At the r2SCAN meta-GGA level, a K-on-Rb substitution (16-fold site) in Rb4Au2O [#2] (1 of 20 replaced) shows an a-axis lattice constant of 4.383 Å, a length of lattice vector b of 6.787 Å, a c-axis length of 8.697 Å, a mean separation between the doped site and its nearest neighbour (NN) of 2.574 Å and a relative change in volume per atom of -0.595 %. According to rVV10, As substituting for Te (site 6 of 7) in W4STe7 [Pm] (1 in 14) (remark: doubtful: the moment doesn't fit the electron count, so bands are partly filled on this k-mesh) has a total magnetization of the cell of 0.631 μ_B and a maximum spin magnetic moment on a single atom of 0.104 μ_B. At the SCAN level, AgZnGaTe₃ [Cm, monoclinic] (remark: doubtful: the gap is so narrow that the bands may be inverted) shows a CBM effective mass of 0.05 m_e. At the r2SCAN meta-GGA level, CSn₃ [Pmmn, orthorhombic] shows an electronic DOS in a window of about ±0.4 eV centered on the Fermi energy of 0.350 states/eV per atom. At the HSE06 hybrid DFT level, TaPd₂Cu [P4/mmm, tetragonal] shows an electronic DOS in a window of about ±0.2 eV centered on the Fermi energy of 0.419 states/eV per atom and a ⟨vF⟩ of 6.263 10⁵ m/s. At the M11 level, the neutral Br self-interstitial (Brᵢ) in ZrBr₂I₂ [C2/c, monoclinic] (30 atoms/cell) shows a calculated HOMO-LUMO gap of 5.364 eV, a total magnetization of the cell of 1 μ_B and a maximum spin magnetic moment on a single atom of 0.415 μ_B. At the r2SCAN+rVV10 level, a Zn-for-Co substitution (Zn_Co) in MgIrCoAl [F4̄3m, cubic] (site fraction 1/8) shows a substitution energy of -0.6 eV. At the DFT (PBEsol) level, a neutral Cu vacancy defect (Vac_Cu) in FeCuBi₂O₆ [R3, rhombohedral] (40 atoms/cell) (remark: not the ground state) shows a total magnetization of the cell of 11 μ_B and a maximum spin magnetic moment on a single atom of 2.210 μ_B. At the HSE06 hybrid DFT level, the (111) surface of Hf2Rh6C [Fm-3m] (9.2 Å film) shows a calculated band gap of 0.0 eV. At the r2SCAN meta-GGA level, the (100) Ba₂AgSbO₆ surface [I4/m, tetragonal] (thickness t = 5.6 Å) shows a γ_surf of 1.0 J/m². At the PBEsol+D3(BJ) level, neutral antisite Al on the Ga sublattice (Al_Ga) (site 4 of 5) in Ga₅Al₃P₅As₃ [P1, triclinic] (32 atoms/cell) shows a calculated width of the largest electronic gap close to EF of 0.437 eV and a calculated HOMO-LUMO gap of 0.437 eV. At the DFT (PBEsol) level, the (101) Y₃Rh₂Sn surface [P4/mmm, tetragonal] (thickness t = 9.7 Å) shows an electronic DOS in a window of about ±0.2 eV centered on the Fermi energy of 0.634 states/eV per atom.